Calculated properties

When a C atom (in C12H31N4W; bonded to N and 3 C; one of 2 alike) of reacted W(NtBu)2(NMe2)2 (turned into C12H31N4W (with H from the slab, on O)) on α-quartz SiO2(0001) with 9.7 geminal silanols per nm² (coverage 0.70 per nm²) is calculated with HSE06 ΔSCF on r²SCAN+rVV10 geometries (remark: its lab check passed, but had no case like this; other products may be lower), the core-level C 1s binding energy (from the vacuum level of the adsorbate-free surface, calibrated to one measured line) is 291.38 eV.
We ran RPBE ΔSCF on r²SCAN+rVV10 geometries on a C atom (bonded to H, 2 C and Ru, and to Ru of the surface; one of 2 alike) of intact adsorbed RuCp2 on clean Ru(0001) (adsorbed at an areal density of 0.99/nm²) (remark: its lab check passed, but had no case like this; partly dissociated, with a bond stretched by over 18%; at best metastable, as a reacted form is lower) and found that its core-level C 1s binding energy (from the Fermi level, calibrated to one measured line) is 284.58 eV.